First-principles data

We ran rVV10 on a two-dimensional structure of Ga2SeS (#6) (1-layer-thick film) and found that its CBM depth below vacuum is 4.26 eV.
When BaZnSe2(001) (#62) (film 15.2 angstroms in thickness) is calculated with HSE06 hybrid DFT, the CBM depth below vacuum is 2.96 eV.
We ran DFT-LDA on a neutral selenium vacancy (site 1 of 2) in a sheet of Mo2SSe2Te (supercell of 36 atoms) (remark: doubtful) and found that its CBM depth below vacuum is 4.17 eV.
We ran HSE06+D3 on a two-dimensional structure of RhTeBr (#12) (thickness of 2 layers) and found that its CBM depth below vacuum is 4.18 eV.
We ran DFT-LDA on a two-dimensional structure of InClBr2 (#5) (thickness of 2 layers) and found that its CBM depth below vacuum is 4.80 eV.
When a slab model of the (010) surface of MgTe (thickness of about 14 Å, with substitution of the outermost Te by Se) is calculated with HSE12, the CBM depth below vacuum is 3.16 eV.
We ran r2SCAN+D3(BJ)+SOC on BaWN3(010) (#12) (film 5.8 angstroms in thickness) and found that its CBM depth below vacuum is 1.66 eV.
When the (010) surface of InAl3P3As (Cm) (7.9 Å film) is calculated with DFT (PBEsol), the CBM depth below vacuum is 4.30 eV.
When CuCo2As2O8(001) (#2) (film 12.4 angstroms in thickness) is calculated with HISS, the CBM depth below vacuum is 4.90 eV.
When Cs2K2HgSb2(11-20) (#166) (film 15.2 angstroms in thickness) is calculated with DFT (PBEsol), the CBM depth below vacuum is 2.27 eV.
When AuAlS2(110) (#13) (film 12.6 angstroms in thickness) is calculated with DFT (PBEsol), the CBM depth below vacuum is 5.09 eV.
When Pb2SnSSe2(100) (#44) (film 6.3 angstroms in thickness) is calculated with SCAN, the CBM depth below vacuum is 4.26 eV.
We ran HSE03 on InGaAl3Sb5(010) (#8) (film 4.4 angstroms in thickness) and found that its CBM depth below vacuum is 3.59 eV.
When substitutional chlorine on the sulfur site (next to 2 Hf and 1 Zr) in a sheet of HfZrTiS6 (Cl doping level: 3.33%) is calculated with HSE06 hybrid DFT, the CBM depth below vacuum is 5.15 eV.
When Rb2TiCl4Br2(100) (#139) (film 7.1 angstroms in thickness) is calculated with r2SCAN+D3(BJ)-ATM, the CBM depth below vacuum is 4.82 eV.
When ZnAs2(100) (#96) (film 8.0 angstroms in thickness) is calculated with r2SCAN meta-GGA, the CBM depth below vacuum is 4.36 eV.